Computed values

## shorted ZrO2 FeCAP (Pca21 phase, (001) orientation) with CoAl(110) on both sides, 8 cation planes thick, CsCl-type CoAl strained to fit the film, abrupt single-domain model, polarization counted from cubic fluorite, polarized from bottom to top, with one O moved from the film's outermost layer into the electrode at the bottom interface, one per 80 Å², neutral cell, planes counted from the interface that the polarization points away from
r²SCAN+rVV10 results
remark: not checked against measurements; the electrode is strained by up to 6.5%
mean QTAIM charge of the cations in cation plane 7: 2.68 e
mean QTAIM charge of the cations in cation plane 8: 2.38 e

## aqueous cleavage of the Si-Cl bond of Si(SiH3)3-Cl (a cluster model of silicon after a halogen's etch) by HO2⁻ (keeping its O-O bond), 3 further explicit waters, etchant at 1 mol/L, associative path
ωB97M-V/C-PCM//B3LYP-D4 results
remark: this method missed its lab check; no saddle was found, so a constrained structure stands in for it; in ωB97M-V/SMD it lies below a neighboring minimum, so is no barrier from that side
Gibbs free energy of TS2 (Si–Cl bond cleavage) relative to the separated reactants at 25 °C: -73.2 kJ/mol

## bare Pt(111), ordered monolayer of the amine C8H19N (R-NH2 → RNH2*, R = octyl), 4.28 molecules per nm², 2 per cell
rev-vdW-DF2 results
number of gauche defects in the tails: 0 per cell
mean number of adsorbate–substrate bonds: 1 per molecule
bond length ⟨r(N_mol–Pt_surf)⟩: 2.16 Å

## hydroxyl-covered monoclinic ZrO2(-111) with a bridging OH density of 4.5 × 10¹⁴ cm⁻², C atom (in C2H7NOZr; bonded to 3 H and N; one of 2 alike) of the adsorbed product of the step (O)2Zr(NMe2)2* + H2O → (O)2Zr(NMe2)(OH)* + HNMe2 (earlier: Zr(NMe2)4 binds at O-H and loses NMe2 as HNMe2, then the grafted group loses NMe2 as HNMe2 to another O-H), coverage 0.75 per nm²
HSE06 ΔSCF on r²SCAN+rVV10 geometries results
remark: not checked against measurements; the product may have lower forms
C 1s core-level binding-energy shift relative to C bonded to 3 H and N in gaseous Zr(NMe2)4, averaged over 8 such atoms: -1.20 eV

## α-gallium(III) nitride, Mn at the Ga position next to interstitial F, charge +1, spin 1, about Cs symmetry, nucleus: N with 1 Mn at 1.90 Å and 3 Ga at 1.97 to 2.10 Å, 1.9 Å from the atom with the most spin, mean of 2 alike
r²SCAN on HSE06 geometries results
remark: may be spin-contaminated
e²Qq/h (¹⁴N): 2.07 MHz
N↑ − N↓ in the atom's Voronoi cell: -0.101 electrons

## Ti(C6H6)2(a) → Ti(C6H6)(a) + C6H6(a), Ti5Si3(0001), Si/Ti termination
harmonic transition-state theory on RPBE//rev-vdW-DF2 results
log10 kf(200 °C) in s⁻¹: 5.4
log10 kf(300 °C) in s⁻¹: 6.7
log10 kf(400 °C) in s⁻¹: 7.7
log10 γ at 300 °C, γ = reaction probability per gas-surface collision: -7.8

## Si diffusion along the (21-31) twin boundary in hcp Ru
RPBE results
remark: the same calculation in r2SCAN missed its lab check
segregation energy relative to the most stable site in bulk Ru (negative = favourable): -1.08 eV

## clean Ge(100)-p(2×2) with buckled dimers, surface Ge atom (bonded to 3 Ge, and to O of the adsorbate; 0.7 Å below the adsorbate-free surface's top heavy atom) beside intact adsorbed CF3COOH, coverage 0.78 per nm²
r²SCAN ΔSCF on r²SCAN+rVV10 geometries results
remark: a 3p hole stands in for the 3d one
Ge 3d5/2 binding energy (referenced to the vacuum level of the adsorbate-free surface, calibrated to one measured line): 34.02 eV
Ge 3d5/2 chemical shift referenced to the substrate's own Ge 3d5/2 line: 0.22 eV
initial-state contribution to the substrate-referenced germanium 3d5/2 binding-energy shift: 0.02 eV
ΔBE_final(Ge 3d5/2) vs. substrate peak: 0.20 eV

## C (space group Fd-3m), Zr on C's site, neutral
r²SCAN + T-matrix results
remark: not checked against measurements
frequency of the lowest phonon-scattering resonance, sharp or broad, determined from scattering phase shifts: 5.0 THz

## the aqueous cleavage of the Zn-O bond of Zn(OH)(H2O)2-OGa(OH)2(H2O) (a cluster model of an oxide of In, Ga, Zn or Sn, such as IGZO or ITO) by H2O2 (keeping its O-O bond), 3 further explicit waters, etchant at 1 mol/L, a path on which the metal first binds the new group
ωB97M-V/SMD//B3LYP-D4 results
remark: this method missed its lab check; includes the metal's uptake of water; the metal may hold too few waters; forms with a further bridge, which can be much lower, were left out
electronic energy of the post-reactive complex measured from the reactants at infinite separation: -61.2 kJ/mol

## GaAs (gallium(III) arsenide) (space group F-43m), Ge_As at the Ga core of the 90° Shockley partial dislocation, Burgers vector 1/6⟨112⟩, line along ⟨110⟩, glide plane (111), core structure: glide set, with the double-period reconstruction, one defect per 16.0 Å of line
r2SCAN results
remark: this method missed its lab check in Si; includes the potential of a charged line, which depends on the cell
defect–dislocation binding energy at midgap EF, q = +1 at the core and q = -1 in the bulk, positive for attraction: 0.15 eV
dislocation binding energy of the defect with charge -1, positive if attractive: 0.09 eV

## Si dangling bond back-bonded to three Si atoms near the Al2O3/Si(001) interface, 0.5 Å into the Si from interface 2, the lower (001) face of Si against Al2O3, total charge 0, reaction: Si-H + H′2 → Si-H′ + HH′
RPBE results
remark: one path at one site in one model; the same calculation in HSE06 missed its lab check
energy barrier from the initial state to the transition state: 2.42 eV
barrier height for the reverse reaction: 2.34 eV
total-energy change from initial to final state: 0.08 eV

## bare Si(001)-2×1, band of the bend of SiH bonded to three Si (2 modes per cell) at the reacting site after the step Ge2H6(g) → Ge2H5* + H* (at neighbouring atoms of two dimers in one row (bare Si and bare Ge)), 2.4 nm² cell
PBEsol results
remark: not checked against measurements; the product may have lower forms
absolute IR intensity A per cell (E-field perpendicular to the surface): 0.1 km/mol

## intermediate of the gas-phase ligand exchange Co(Me-amd)2 + Zn(C2H5)2 → Co(Me-amd)(C2H5) + Zn(Me-amd)(C2H5), quartet, with both the old and the new bonds; Me-amd: N,N'-dimethylacetamidinate
ωB97M-V//ωB97X-D3(BJ) results
remark: not checked against measurements
enthalpy change from the free reactants at 298 K: -72.5 kJ/mol

## the aqueous oxidation of the Si-Ge bond of Si(GeH3)2(OH)-GeH3 (a cluster model of SiGe) by H2O2 with HCl, 3 further explicit waters, etchant at 1 mol/L, its parts already together, multistep oxidation
PBE0-D3(BJ)/SMD//B3LYP-D4 results
remark: this method missed its lab check; in ωB97M-V/SMD it lies below a neighboring minimum, so is no barrier from that side
ΔG‡(TS1) vs. separated reactants (Si–O formation + H transfer, 25 °C): 58.4 kJ/mol

## amorphous In-Zn-O with In:Zn = 1:2, In atom (with a share of the trapped electrons; neighbours O at 2.15, 2.16, 2.21, 2.34 and 2.35 Å; nearest metal In at 2.86 Å; 2.86 Å from the defect) at interstitial H (charge -1; as a hydroxyl; nearest metals Zn at 2.2 Å, Zn at 2.2 Å, Zn at 2.6 Å, In at 2.7 Å and In at 2.9 Å)
r2SCAN results
remark: such values missed their lab check, which had only other elements; a learned potential made the glass; it may ionize in a larger cell; metals trap two of the electrons, and in HSE06 such forms are almost never as stable as charge +1
QCC C_Q for In-115: 109 MHz
quadrupolar asymmetry parameter ηQ: 0.55

## SiH2Cl2(ads) → SiHCl2(ads) + H(ads) on Mo3Si(110) (Si termination, Br precoverage 7.4 nm⁻²), 1.35 nm² cell
rev-vdW-DF2 results
remark: this method missed its lab check on clean surfaces' barriers; the saddle has no imaginary mode on a rigid slab; the layer rearranges into a higher form than its reference, and a lower one may exist; it binds differently on the clean surface
transition-state energy relative to that on the clean surface, both referenced to the gas phase: 2.18 eV

## gas-phase dissociative electron attachment e⁻ + Ta(CH2SiMe3)Cl4 → TaCl4⁻ + CH2SiMe3
ωB97M-V//ωB97X-D3(BJ) results
remark: not checked against measurements; a ground state's spin is unsure
thermochemical threshold at 0 K: 0.63 eV

## Si at the [1-10]-tilt Σ11 (332) symmetric grain boundary in fcc Al, substituting for Al, 2.67 solute atoms per nm²
PBEsol + Landauer transport results
remark: the same calculation in r2SCAN missed its lab check on pure metals' clean boundaries; may not be converged
impurity-induced excess boundary resistance (resistance × area): -0.012 fΩ m²
area-specific resistance: 0.299 fΩ m²
1 − T̄ (T̄ = mean electron transmission probability): 30.4 %
G/A (Landauer): 1.019 ×10¹⁵ S/m²

## O vacancy complexed with 2 H near the Al2O3/As-terminated GaAs(001) heterointerface, 1.8 Å into the amorphous Al2O3 from interface 1, the upper As-terminated (001) face of GaAs against Al2O3
r2SCAN results
remark: one site in one model; not checked against measurements
binding energy of 2 H relative to free atoms (positive = bound), in charge state 0 before and after: 5.08 eV
E_bind (positive = bound) referenced to 2 H atoms in vacuum, EF = EV of GaAs: 5.08 eV
binding energy w.r.t. 2 gas-phase H atoms (positive when bound), mid-gap Fermi level of GaAs: 5.08 eV
Eb(2 H), free-atom reference, positive if bound, EF at EC(GaAs): 5.08 eV

## gas-phase ligand exchange Ir(acac)(cod) + TiCl4 → Ir(cod)Cl + Ti(acac)Cl3, acac: acetylacetonate, cod: 1,5-cyclooctadiene
r²SCAN-D4//ωB97X-D3(BJ) results
remark: not checked against measurements
reaction enthalpy ΔHr (298 K): 39.9 kJ/mol

## reaction of SiH(OH)2-NHSiH3 (Si3N4 cluster model) with two HF in water to break the Si–N bond, 3 further explicit waters, etchant at 1 mol/L, its parts already together, associative path
PBE0-D3(BJ)/SMD//B3LYP-D4 results
remark: this method missed its lab check; ωB97M-V's Si-N barriers are far below those from measured etch rates
ΔG‡(25 °C, largest rise from reactants or any earlier minimum): 47.2 kJ/mol
log₁₀(k_TST/s⁻¹) per bond (25 °C, [preassociated etchant] = 1 M): 4.5

## W in place of Hf at the 180° domain wall on (100) in polar orthorhombic (Pca21) HfO2, with the tetragonal pattern reversed and the polar layers in register, charge +2, defect at (0, 0, 0) of the non-polar parent's cell, one defect per 51 Å² of wall
HSE06 on r²SCAN+rVV10 geometries results
remark: not checked against measurements; uncorrected for its images' field, which can attract the wall
binding energy of the defect to the domain wall, positive for attraction: 0.163 eV
magnitude of the energy change of the defect from one domain to the other: 0.003 eV

## pristine molybdenum (110) substrate, C atom (bonded to H, O and 2 C; one of 4 alike) of intact adsorbed Ti(OiPr)4, coverage 0.65 per nm²
RPBE ΔSCF on r²SCAN+rVV10 geometries results
remark: not checked against measurements
core-level C 1s binding-energy shift (relative to C bonded to H, O and 2 C in gaseous Ti(OiPr)4, after adding the adsorbate-free surface's work function): -0.54 eV

## aqueous MoO2(OH)-OMoO2OH + HF reaction (Mo–O cleavage, MoO3 cluster model), 3 further explicit waters, etchant at 1 mol/L, a path on which the metal first binds the new group
LC-ωPBE-D3(BJ)/SMD//B3LYP-D4 results
remark: this method missed its lab check; the change with temperature is unreliable; the metal has fewer neighbors than in many solids, so may react far more easily than its film; the metal may hold too few waters; ωB97M-V's barriers on metals are below measured ones; forms with a further bridge, which can be much lower, were left out
log10 of the reaction rate per bond in 1/s from the Eyring equation at 80 °C with 1 M etchant: 6.2

## amorphous In-Zn-O with In:Zn = 5:1, O atom (bonded to 4 In; 3.91 Å from the defect) at interstitial H (charge -1; as a hydroxyl; nearest metals In at 2.5 Å, In at 2.5 Å, In at 2.6 Å, In at 2.9 Å and In at 2.9 Å)
HSE06 on r²SCAN geometries results
remark: such values missed their lab check; a learned potential made the glass; the structure isn't a minimum in HSE06; it may ionize in a larger cell; metals trap two of the electrons, and in HSE06 such forms are almost never as stable as charge +1; includes a lasting rearrangement of the glass
NQCC C_Q for ¹⁷O: 2.44 MHz

## MoN (space group Pnma), interstitial Br, most stable site, Br takes a site of N and pushes that atom out, Br next to 6 Mo and 8 N, host N displaced off the lattice sites
r2SCAN results
Br Bader charge: -0.62 e
Bader atomic volume of bromine: 15.2 Å3

## amorphous InGaZnO_x (In/Ga/Zn molar ratio 2/1/1), O atom (bonded to 1 In, 1 Ga and 1 Zn at 1.88 to 2.19 Å), defect-free, quenched sample 8
HSE06 on r²SCAN geometries results
remark: such values missed their lab check; a learned potential made the glass
NQCC C_Q for ¹⁷O: 4.18 MHz

## Σ7 (321)[-111] symmetric tilt grain boundary in fcc Cu, pulled along its normal at 0 K with the lateral lattice held, 50-site bicrystal 4.4 Å across at its narrowest with boundaries 12 Å apart, 450 eV cutoff, strain counted from the clean bicrystal's length
r2SCAN results
Cu–Cu separation of the most stretched neighbour pair at 0% strain: 2.59 Å
distance from the center of the largest void to the nearest nucleus at 0% strain: 1.9 Å

## conversion of surface-bound cyclo[C(O)CCH2CHCHCCHCH] to cyclo[C(O)CCHCHCHCCHCH] by O adatoms, with OH* as co-product, on Rh(100)
harmonic transition-state theory on r²SCAN+rVV10//rev-vdW-DF2 results
remark: the same calculation in rev-vdW-DF2 missed its lab check on barriers
log10(kf/s⁻¹) at 200 °C, per site at unit coverages: 2.0
log10(kf/s⁻¹) at 300 °C, per site at unit coverages: 3.9
log10(kf/s⁻¹) at 400 °C, per site at unit coverages: 5.3
log₁₀(k_−1/s⁻¹), reverse step, per site with θ = 1 for each reacting adsorbate, T = 300 °C: 2.9

## near-interface O vacancy in HfO2/Si(001), 1.1 Å into the amorphous HfO2 from interface 1, the upper (001) face of Si against HfO2, total charge 0, reaction: the O vacancy + H2 → 2 H on its cations
HSE06 results
remark: one path at one site in one model; the bonds that change differ from those named; an end point may not be fully relaxed; more than one step, with one saddle converged; the path dips below its end; not checked against measurements
barrier height for the reverse reaction: 1.06 eV

## sapphire (aluminium oxide), C at the O position, net spin 0 μB at charge +2 and 1 μB at charge +1
HISS results
remark: it has rearranged away from the named sites; one charge is never the lowest (negative U)
ΔQ (+2/+1): 3.48 amu^½ Å
largest atomic displacement between the +2 and +1 charge states: 0.55 Å